Computed values

| crystal | space group | functional | density ρ [g/cm^3] | ΔE vs. competing phases [meV atom⁻¹] | electronic density of states at the Fermi level N(E_F) [per eV per atom] |
|---|---|---|---|---|---|
| LiLa2O3 | Immm | PBEsol | 6.60 | 0 | 0.23 |